DFT results

formula	symmetry	functional	density [g/cm³]	energy above competing phases [meV/atom]
MgMnO3	R-3	r²SCAN+U	4.37	-5